Zr$_{4}$SSe$_{7}$, two-dimensional (2D) nanosheet by PBE -> IP 5.67 eV
BiSbSeTe$_{2}$, two-dimensional (2D) nanosheet by LDA (remark: doubtful) -> IP 5.74 eV
manganese bromide, two-dimensional (2D) nanosheet by r2SCAN -> IP 6.56 eV
Pt$_{3}$SeS$_{5}$, two-dimensional (2D) nanosheet, in-plane ε$_{xx}$ = ε$_{yy}$ = +1.5% by RPBE (remark: doubtful) -> IP 6.09 eV